r2SCAN gives Zr4PtGa (I422) a density of states within about 0.2 eV of the Fermi level of 0.985 states/eV per atom.